First-principles data

crystal	symmetry	case	method	result
D022 VAl3	I4/mmm	Cr substituting for V, 20% Cr	LDA	density of states within about 0.4 eV of the Fermi level 0.379 states/eV per atom; spin polarisation near the Fermi level 13.99 %; net spin moment of the cell 0.554 μB; largest spin moment on one atom 0.628 μB
cubic MnCo4In	#216	neutral In vacancy (VIn), calculated in a cell of 24 atoms	vdW-DF-cx	density of states within about 0.4 eV of the Fermi level 1.196 states/eV per atom; spin polarisation near the Fermi level -58.02 %; largest spin moment on one atom 3.453 μB
monoclinic NbW3S3Se5	#6	N-on-S substitution (NS) (site 2 of 3), substitution level 1/6	rVV10	density of states within about 0.4 eV of the Fermi level 0.346 states/eV per atom
rhombohedral Ba8Pd3Cu	#166	-	rev-vdW-DF2	density of states within about 0.4 eV of the Fermi level 0.784 states/eV per atom
monoclinic La3Rh7Au2	#12	-	HISS	density of states within about 0.4 eV of the Fermi level 0.453 states/eV per atom
Zr3TaSe8	-	sheet	r2SCAN+D3(BJ)	density of states within about 0.4 eV of the Fermi level 0.328 states/eV per atom
orthorhombic Hf6Fe5Ni	#71	-	mBEEF	density of states within about 0.4 eV of the Fermi level 0.562 states/eV per atom
beta-diplatinum silicide	-	Ni-on-Pt substitution (NiPt) (11-fold site), 5.56% Ni substitution	r²SCAN	density of states within about 0.4 eV of the Fermi level 0.201 states/eV per atom